Computed values

## Pd4Au3Al2 in C2/m
r2SCAN results
unscreened free-electron (Drude) plasma energy: 5.98 eV
minimum unscreened ħω_p over polarizations: 4.58 eV
quasi-static Q_LSPR (−ε1/ε2) at 633 nm: 0.59
solar-weighted absorptance of an optically thick sample: 33 %
visible light transmittance of a 10 nm film: 33 %
hyperbolic bandwidth: 0.00 eV

## Pd4Cu7Au in P-3m1
r2SCAN results
unscreened free-electron (Drude) plasma energy: 6.64 eV
minimum unscreened ħω_p over polarizations: 6.58 eV
quasi-static Q_LSPR (−ε1/ε2) at 633 nm: 0.68
solar-weighted absorptance of an optically thick sample: 31 %
visible light transmittance of a 10 nm film: 31 %
hyperbolic bandwidth: 0.00 eV

## LaNiRhSi2 in I-4m2
r2SCAN results
unscreened free-electron (Drude) plasma energy: 4.29 eV
minimum unscreened ħω_p over polarizations: 3.77 eV
energy of the lowest plasmon mode: 15.10 eV
solar-weighted absorptance of an optically thick sample: 46 %
visible light transmittance of a 10 nm film: 33 %
hyperbolic bandwidth: 0.00 eV

## CaPd5Bi2 in Immm
r2SCAN results
unscreened free-electron (Drude) plasma energy: 3.81 eV
minimum unscreened ħω_p over polarizations: 3.08 eV
energy of the lowest plasmon mode: 8.54 eV
quasi-static Q_LSPR (−ε1/ε2) at 633 nm: 0.27
solar-weighted absorptance of an optically thick sample: 41 %
visible light transmittance of a 10 nm film: 29 %

## LaGaAl in C2/m
r2SCAN results
unscreened free-electron (Drude) plasma energy: 2.76 eV
minimum unscreened ħω_p over polarizations: 2.49 eV
energy of the lowest plasmon mode: 12.94 eV
solar-weighted absorptance of an optically thick sample: 42 %
visible light transmittance of a 10 nm film: 19 %
hyperbolic bandwidth: 0.00 eV

## Mo2GaB in P63/mmc
r2SCAN results
unscreened free-electron (Drude) plasma energy: 4.09 eV
minimum unscreened ħω_p over polarizations: 3.40 eV
energy of the lowest plasmon mode: 21.76 eV
solar-weighted absorptance of an optically thick sample: 50 %
visible light transmittance of a 10 nm film: 28 %
hyperbolic bandwidth: 0.01 eV

## CoNiCu2 in R3m
r2SCAN results
unscreened free-electron (Drude) plasma energy: 6.89 eV
minimum unscreened ħω_p over polarizations: 6.14 eV
energy of the lowest plasmon mode: 11.22 eV
quasi-static Q_LSPR (−ε1/ε2) at 633 nm: 0.75
solar-weighted absorptance of an optically thick sample: 29 %
visible light transmittance of a 10 nm film: 25 %

## Y4AgSeS2 in P2/m
r2SCAN results
unscreened free-electron (Drude) plasma energy: 3.22 eV
minimum unscreened ħω_p over polarizations: 2.94 eV
energy of the lowest plasmon mode: 12.77 eV
quasi-static Q_LSPR (−ε1/ε2) at 633 nm: 0.23
solar-weighted absorptance of an optically thick sample: 47 %
visible light transmittance of a 10 nm film: 43 %

## In5Te6 in C2/m
r2SCAN+rVV10 results
unscreened free-electron (Drude) plasma energy: 4.07 eV
minimum unscreened ħω_p over polarizations: 3.89 eV
energy of the lowest plasmon mode: 14.45 eV
solar-weighted absorptance of an optically thick sample: 52 %
visible light transmittance of a 10 nm film: 29 %
hyperbolic bandwidth: 0.00 eV

## Ba2Au2Al6Si3 in I4mm
r2SCAN results
unscreened free-electron (Drude) plasma energy: 3.13 eV
minimum unscreened ħω_p over polarizations: 1.79 eV
energy of the lowest plasmon mode: 13.01 eV
solar-weighted absorptance of an optically thick sample: 42 %
visible light transmittance of a 10 nm film: 19 %
hyperbolic bandwidth: 0.00 eV

## Mn3Fe in Cmcm
r2SCAN results
unscreened free-electron (Drude) plasma energy: 3.09 eV
minimum unscreened ħω_p over polarizations: 2.44 eV
solar-weighted absorptance of an optically thick sample: 41 %
visible light transmittance of a 10 nm film: 18 %
average imaginary part of the interband relative permittivity (800–2500 nm): 39

## Sr2Rh3Ga in R-3m
r2SCAN results
unscreened free-electron (Drude) plasma energy: 3.87 eV
minimum unscreened ħω_p over polarizations: 3.66 eV
energy of the lowest plasmon mode: 9.88 eV
quasi-static Q_LSPR (−ε1/ε2) at 633 nm: 0.12
solar-weighted absorptance of an optically thick sample: 41 %
visible light transmittance of a 10 nm film: 25 %